Calculated properties

crystal, space group, system, method, isotropic part of the nitrogen-14 hyperfine tensor [MHz], axial part b of the ¹⁴N hyperfine interaction (A∥ = a_iso + 2b) [MHz], quadrupolar coupling constant CQ for nitrogen-14 [MHz], net spin within the atom's Voronoi cell [electrons]
wurtzite AlN, P6₃mc, "Os_Al, charge +3, spin 1, about C3v symmetry, nucleus: N with 4 Al at 1.87 to 1.98 Å, 2.91 Å from the atom with the most spin", PBEsol on HSE06 geometries, -0.49, 0.04, 0.68, -0.005